First-principles data

According to r2SCAN, MnNiZn2 [Fm-3m] has a states at the Fermi level per eV per atom of its element (Mn 3d) of 0.39, a states at the Fermi level per eV per atom of its element (Ni 3d) of 0.44 and a states at the Fermi level per eV per atom of its element (Zn 3d) of 0.008.